First-principles data

Task: estimate the DFT-r2SCAN result for an O atom (neighbours Zn at 1.95 Å (which has 4 O), In at 2.08 Å (5 O), Ga at 2.15 Å (5 O), Zn at 2.18 Å (5 O)) in amorphous indium gallium zinc oxide with an atomic ratio of In:Ga:Zn = 2:1:2 (quenched sample no. 2, free of defects) (remark: not checked against measurements; a learned potential made the glass).
Answer: initial-state O 1s binding-energy shift (relative to its element's mean in the defect-free film) -0.60 eV

Task: estimate the DFT-r2SCAN result for an O atom (bonded to 1 In and 2 Zn; to 1 In, 1 Ga and 2 Zn without the defect; 2.59 Å from the defect) at an O vacancy holding one H (charge +1; as H on metal; the missing O was bonded to 2 In, 1 Ga and 1 Zn; nearest metals Ga at 1.8 Å, Zn at 2.2 Å, In at 2.6 Å, In at 2.8 Å and Ga at 3.3 Å) in amorphous InGaZnO4 quenched at 270 K/ps (remark: not checked against measurements; a learned potential made the glass; without the cell's charged background, about 0.2 eV higher per unit of positive charge; with the core hole its sign may differ).
Answer: initial-state O 1s binding-energy shift (relative to its element's mean in the defect-free film) -0.24 eV and initial-state O 1s binding-energy shift (relative to the same atom without the defect) -0.81 eV

Q: What does DFT-r2SCAN give for an O atom (neighbours In at 2.07 Å (which has 6 O), In at 2.15 Å (6 O), In at 2.26 Å (6 O)) in amorphous In-Ga oxide (In:Ga = 3:1) (defect-free, quenched sample 2) (remark: not checked against measurements; a learned potential made the glass)?
A: The initial-state O 1s binding-energy shift (relative to its element's mean in the defect-free film) is -0.49 eV.

Q: What does DFT-r2SCAN give for an O atom (bonded to 3 In and 1 Zn; 3.24 Å from the defect) at an O vacancy (charge 0; the missing O was bonded to 2 In and 2 Zn; nearest metals Zn at 1.7 Å, In at 1.8 Å, In at 2.0 Å, Zn at 2.4 Å and Zn at 3.1 Å) in amorphous indium gallium zinc oxide with an atomic ratio of In:Ga:Zn = 5:1:6 (remark: not checked against measurements; a learned potential made the glass; with the core hole its sign may differ)?
A: The initial-state O 1s binding-energy shift (relative to its element's mean in the defect-free film) is 0.34 eV and the initial-state O 1s binding-energy shift (relative to the same atom without the defect) is -0.03 eV.

Q: What does DFT-r2SCAN give for an O atom (bonded to 1 In, 1 Ga and 2 Zn; 3.36 Å from the defect) at an O vacancy holding one H (charge -1; as H on metal; the missing O was bonded to 1 In and 2 Ga; nearest metals Ga at 1.8 Å, Ga at 2.0 Å, Ga at 2.8 Å, In at 3.0 Å and Zn at 3.3 Å) in amorphous indium gallium zinc oxide with an atomic ratio of In:Ga:Zn = 1:3:2 (remark: not checked against measurements; a learned potential made the glass; metals trap two of the electrons, and in HSE06 such forms are almost never as stable as charge +1; includes a lasting rearrangement of the glass; without the cell's charged background, about 0.2 eV higher per unit of positive charge; with the core hole its sign may differ)?
A: The initial-state O 1s binding-energy shift (relative to its element's mean in the defect-free film) is 0.61 eV and the initial-state O 1s binding-energy shift (relative to the same atom without the defect) is -0.07 eV.

Q: What does DFT-r2SCAN give for an O atom (neighbours In at 2.06 Å (which has 4 O), Ga at 2.14 Å (5 O), In at 2.19 Å (5 O), Zn at 2.28 Å (5 O); 2.59 Å from the defect) at an O vacancy (charge +2; the missing O was bonded to 3 In and 1 Ga; nearest metals In at 2.2 Å, In at 2.4 Å, Ga at 2.6 Å, In at 2.8 Å and In at 3.8 Å) in amorphous indium gallium zinc oxide with an atomic ratio of In:Ga:Zn = 4:1:1 (remark: not checked against measurements; a learned potential made the glass; without the cell's charged background, about 0.2 eV higher per unit of positive charge; with the core hole its sign may differ)?
A: The initial-state O 1s binding-energy shift (relative to its element's mean in the defect-free film) is 0.96 eV and the initial-state O 1s binding-energy shift (relative to the same atom without the defect) is 0.79 eV.

Q: What does DFT-r2SCAN give for an O atom (bonded to 2 Ga and 1 Zn; 3.29 Å from the defect) at interstitial H (charge -1; as a hydroxyl; nearest metals Ga at 2.4 Å, Zn at 2.6 Å, In at 2.8 Å, In at 2.9 Å and Ga at 3.2 Å) in amorphous In-Ga-Zn oxide (In:Ga:Zn = 1:4:1) (remark: not checked against measurements; a learned potential made the glass; metals trap two of the electrons, and in HSE06 such forms are almost never as stable as charge +1; without the cell's charged background, about 0.2 eV higher per unit of positive charge; with the core hole its sign may differ)?
A: The initial-state O 1s binding-energy shift (relative to its element's mean in the defect-free film) is 0.01 eV and the initial-state O 1s binding-energy shift (relative to the same atom without the defect) is 0.29 eV.

Q: What does DFT-r2SCAN give for an O atom (bonded to 4 In; 3.57 Å from the defect) at an O vacancy holding two H (charge +2; as one H on metal and a hydroxyl; the missing O was bonded to 4 In; nearest metals In at 2.0 Å, In at 2.3 Å, In at 2.4 Å, In at 3.0 Å and In at 3.7 Å) in amorphous In2O3 (remark: not checked against measurements; a learned potential made the glass; without the cell's charged background, about 0.2 eV higher per unit of positive charge; with the core hole its sign may differ)?
A: The initial-state O 1s binding-energy shift (relative to its element's mean in the defect-free film) is 0.09 eV and the initial-state O 1s binding-energy shift (relative to the same atom without the defect) is -0.12 eV.

Task: estimate the DFT-r2SCAN result for an O atom (bonded to 2 In and 1 Ga; 3.41 Å from the defect) at an O vacancy (charge +2; the missing O was bonded to 1 In and 2 Ga; nearest metals Ga at 2.3 Å, Ga at 2.3 Å, Ga at 2.6 Å, Ga at 2.8 Å and In at 3.1 Å) in amorphous ternary oxide containing indium and gallium in a mole ratio of 1 to 1 (remark: not checked against measurements; a learned potential made the glass; without the cell's charged background, about 0.2 eV higher per unit of positive charge; with the core hole its sign may differ).
Answer: initial-state O 1s binding-energy shift (relative to its element's mean in the defect-free film) -0.05 eV and initial-state O 1s binding-energy shift (relative to the same atom without the defect) 0.20 eV

Q: What does DFT-r2SCAN give for an O atom (bonded to 1 In, 1 Ga and 1 Zn; 3.80 Å from the defect) at an O vacancy (charge 0; the missing O was bonded to 2 In, 1 Ga and 1 Zn; nearest metals Zn at 1.8 Å, In at 1.8 Å, Ga at 2.3 Å, In at 2.6 Å and Zn at 3.3 Å) in amorphous indium gallium zinc oxide with an atomic ratio of In:Ga:Zn = 1:3:6 (remark: not checked against measurements; a learned potential made the glass; it may ionize in a larger cell; with the core hole its sign may differ)?
A: The initial-state O 1s binding-energy shift (relative to its element's mean in the defect-free film) is -0.42 eV and the initial-state O 1s binding-energy shift (relative to the same atom without the defect) is -0.12 eV.

Q: What does DFT-r2SCAN give for an O atom (bonded to 2 Ga and 1 Zn; 2.11 Å from the defect) at an O vacancy (charge +2; the missing O was bonded to 3 Ga and 1 Zn; nearest metals Ga at 1.9 Å, Zn at 2.4 Å, Ga at 2.4 Å, Ga at 2.5 Å and Ga at 3.2 Å) in amorphous ternary oxide containing gallium and zinc in a mole ratio of 5 to 1 (remark: not checked against measurements; a learned potential made the glass; without the cell's charged background, about 0.2 eV higher per unit of positive charge; with the core hole its sign may differ)?
A: The initial-state O 1s binding-energy shift (relative to its element's mean in the defect-free film) is 0.44 eV and the initial-state O 1s binding-energy shift (relative to the same atom without the defect) is 0.33 eV.

Task: estimate the DFT-r2SCAN result for an O atom (bonded to 2 In and 2 Ga; 2.51 Å from the defect) at an O vacancy (charge 0; the missing O was bonded to 1 In and 2 Ga; nearest metals Ga at 1.6 Å, Ga at 1.7 Å, In at 2.2 Å, In at 3.3 Å and Ga at 3.5 Å) in amorphous ternary oxide containing indium and gallium in a mole ratio of 1 to 2 (remark: not checked against measurements; a learned potential made the glass; with the core hole its sign may differ).
Answer: initial-state O 1s binding-energy shift (relative to its element's mean in the defect-free film) 0.20 eV and initial-state O 1s binding-energy shift (relative to the same atom without the defect) 0.18 eV

Task: estimate the DFT-r2SCAN result for an O atom (bonded to 2 In and 2 Zn; 3.24 Å from the defect) at an O vacancy (charge 0; the missing O was bonded to 2 In and 2 Zn; nearest metals In at 1.4 Å, Zn at 2.1 Å, In at 2.7 Å, Zn at 3.2 Å and Zn at 3.3 Å) in amorphous ternary oxide containing indium and zinc in a mole ratio of 1 to 3 (remark: not checked against measurements; a learned potential made the glass; includes a lasting rearrangement of the glass; with the core hole its sign may differ).
Answer: initial-state O 1s binding-energy shift (relative to its element's mean in the defect-free film) 0.54 eV and initial-state O 1s binding-energy shift (relative to the same atom without the defect) -0.04 eV

Q: What does DFT-r2SCAN give for an O atom (bonded to 2 In and 2 Zn; to 3 In and 1 Zn without the defect; 3.66 Å from the defect) at an O vacancy (charge 0; the missing O was bonded to 4 In; nearest metals In at 1.9 Å, In at 2.0 Å, In at 2.6 Å, In at 2.6 Å and In at 3.6 Å) in amorphous indium gallium zinc oxide with an atomic ratio of In:Ga:Zn = 3:1:1 (remark: not checked against measurements; a learned potential made the glass; with the core hole its sign may differ)?
A: The initial-state O 1s binding-energy shift (relative to its element's mean in the defect-free film) is 0.09 eV and the initial-state O 1s binding-energy shift (relative to the same atom without the defect) is -0.28 eV.

Q: What does DFT-r2SCAN give for an O atom (bonded to 4 In; 2.96 Å from the defect) at an O vacancy holding one H (charge -1; as H on metal; the missing O was bonded to 3 In and 1 Zn; nearest metals In at 1.7 Å, In at 2.1 Å, In at 2.5 Å, In at 2.7 Å and Zn at 3.7 Å) in amorphous In-Ga-Zn oxide (In:Ga:Zn = 3:1:2) (remark: not checked against measurements; a learned potential made the glass; it may ionize in a larger cell; metals trap two of the electrons, and in HSE06 such forms are almost never as stable as charge +1; without the cell's charged background, about 0.2 eV higher per unit of positive charge; with the core hole its sign may differ)?
A: The initial-state O 1s binding-energy shift (relative to its element's mean in the defect-free film) is -0.14 eV and the initial-state O 1s binding-energy shift (relative to the same atom without the defect) is 0.10 eV.

Q: What does DFT-r2SCAN give for an O atom (bonded to 1 In, 1 Ga and 1 Zn; 3.33 Å from the defect) at an O vacancy (charge 0; the missing O was bonded to 2 In and 1 Ga; nearest metals In at 1.6 Å, In at 1.8 Å, In at 2.7 Å, Ga at 2.8 Å and Ga at 3.4 Å) in amorphous indium gallium zinc oxide with an atomic ratio of In:Ga:Zn = 2:1:1 (remark: not checked against measurements; a learned potential made the glass; with the core hole its sign may differ)?
A: The initial-state O 1s binding-energy shift (relative to its element's mean in the defect-free film) is -0.13 eV and the initial-state O 1s binding-energy shift (relative to the same atom without the defect) is -0.02 eV.

Task: estimate the DFT-r2SCAN result for an O atom (bonded to 2 Ga and 2 Zn; 2.74 Å from the defect) at interstitial H (charge -1; as H on metal; nearest metals Zn at 1.7 Å, Zn at 1.8 Å, Ga at 2.5 Å, Zn at 3.1 Å and Ga at 3.3 Å) in amorphous ternary oxide containing gallium and zinc in a mole ratio of 1 to 1 (remark: not checked against measurements; a learned potential made the glass; usually not the lowest form at this charge; without the cell's charged background, about 0.2 eV higher per unit of positive charge; with the core hole its sign may differ).
Answer: initial-state O 1s binding-energy shift (relative to its element's mean in the defect-free film) -0.43 eV and initial-state O 1s binding-energy shift (relative to the same atom without the defect) -0.16 eV

Task: estimate the DFT-r2SCAN result for an O atom (bonded to 3 Ga; 2.96 Å from the defect) (the higher in shift of 2 such) at an O vacancy (charge 0; the missing O was bonded to 3 Ga; nearest metals Ga at 1.2 Å, Ga at 1.9 Å, Ga at 2.5 Å, Ga at 3.3 Å and Ga at 3.4 Å) in Ga2O3 in the amorphous phase (remark: not checked against measurements; a learned potential made the glass; includes a lasting rearrangement of the glass; with the core hole its sign may differ).
Answer: initial-state O 1s binding-energy shift (relative to its element's mean in the defect-free film) 0.44 eV and initial-state O 1s binding-energy shift (relative to the same atom without the defect) -0.08 eV

Q: What does DFT-r2SCAN give for an O atom (bonded to 2 In and 2 Zn; 3.57 Å from the defect) at interstitial H (charge +1; as a hydroxyl; nearest metals Zn at 2.5 Å, Zn at 2.5 Å, In at 2.6 Å, Zn at 2.7 Å and In at 2.7 Å) in amorphous In-Ga-Zn oxide (In:Ga:Zn = 1:1:4) (remark: not checked against measurements; a learned potential made the glass; includes a lasting rearrangement of the glass; without the cell's charged background, about 0.2 eV higher per unit of positive charge; with the core hole its sign may differ)?
A: The initial-state O 1s binding-energy shift (relative to its element's mean in the defect-free film) is 0.01 eV and the initial-state O 1s binding-energy shift (relative to the same atom without the defect) is 0.04 eV.

Task: estimate the DFT-r2SCAN result for an O atom (bonded to 3 In and 1 Zn; 2.73 Å from the defect) at an O vacancy holding two H (charge +2; as one H on metal and a hydroxyl; the missing O was bonded to 3 In and 1 Zn; nearest metals In at 2.1 Å, In at 2.1 Å, In at 2.6 Å, Zn at 2.7 Å and In at 3.6 Å) in amorphous indium gallium zinc oxide with an atomic ratio of In:Ga:Zn = 5:1:3 (remark: not checked against measurements; a learned potential made the glass; includes a lasting rearrangement of the glass; without the cell's charged background, about 0.2 eV higher per unit of positive charge; with the core hole its sign may differ).
Answer: initial-state O 1s binding-energy shift (relative to its element's mean in the defect-free film) 0.18 eV and initial-state O 1s binding-energy shift (relative to the same atom without the defect) 0.07 eV

Task: estimate the DFT-r2SCAN result for an O atom (bonded to 3 In; 3.50 Å from the defect) at an O vacancy holding one H (charge +1; as H on metal; the missing O was bonded to 1 In, 1 Ga and 2 Zn; nearest metals Zn at 1.8 Å, Zn at 2.1 Å, In at 2.5 Å, Ga at 2.9 Å and Zn at 3.4 Å) in amorphous indium gallium zinc oxide with an atomic ratio of In:Ga:Zn = 4:2:3 (remark: not checked against measurements; a learned potential made the glass; without the cell's charged background, about 0.2 eV higher per unit of positive charge; with the core hole its sign may differ).
Answer: initial-state O 1s binding-energy shift (relative to its element's mean in the defect-free film) 0.22 eV and initial-state O 1s binding-energy shift (relative to the same atom without the defect) -0.03 eV

Q: What does DFT-r2SCAN give for an O atom (bonded to 2 In, 1 Ga and 1 Zn; 2.76 Å from the defect) at an O vacancy holding one H (charge -1; as H on metal; the missing O was bonded to 2 In and 1 Zn; nearest metals In at 2.0 Å, Zn at 2.3 Å, In at 2.5 Å, Ga at 2.8 Å and Ga at 3.4 Å) in amorphous In-Ga-Zn oxide (In:Ga:Zn = 3:2:1) (remark: not checked against measurements; a learned potential made the glass; it may ionize in a larger cell; metals trap two of the electrons, and in HSE06 such forms are almost never as stable as charge +1; without the cell's charged background, about 0.2 eV higher per unit of positive charge; with the core hole its sign may differ)?
A: The initial-state O 1s binding-energy shift (relative to its element's mean in the defect-free film) is 0.90 eV and the initial-state O 1s binding-energy shift (relative to the same atom without the defect) is -0.07 eV.

Q: What does DFT-r2SCAN give for an O atom (bonded to 3 Ga; 3.57 Å from the defect) at interstitial H (charge -1; as a hydroxyl; nearest metals Ga at 2.5 Å, Ga at 2.5 Å, Ga at 2.7 Å, Ga at 3.0 Å and Ga at 3.1 Å) in amorphous In-Ga oxide (In:Ga = 1:5) (remark: not checked against measurements; a learned potential made the glass; metals trap two of the electrons, and in HSE06 such forms are almost never as stable as charge +1; includes a lasting rearrangement of the glass; without the cell's charged background, about 0.2 eV higher per unit of positive charge; with the core hole its sign may differ)?
A: The initial-state O 1s binding-energy shift (relative to its element's mean in the defect-free film) is 0.59 eV and the initial-state O 1s binding-energy shift (relative to the same atom without the defect) is 0.01 eV.

Task: estimate the DFT-r2SCAN result for an O atom (bonded to 2 In, 1 Ga and 1 Zn; 3.99 Å from the defect) at interstitial H (charge -1; as H on metal; nearest metals Ga at 1.8 Å, In at 2.0 Å, Ga at 2.8 Å, Ga at 3.0 Å and Ga at 3.2 Å) in amorphous indium gallium zinc oxide with an atomic ratio of In:Ga:Zn = 2:3:1 (remark: not checked against measurements; a learned potential made the glass; usually not the lowest form at this charge; without the cell's charged background, about 0.2 eV higher per unit of positive charge; with the core hole its sign may differ).
Answer: initial-state O 1s binding-energy shift (relative to its element's mean in the defect-free film) -0.18 eV and initial-state O 1s binding-energy shift (relative to the same atom without the defect) -0.32 eV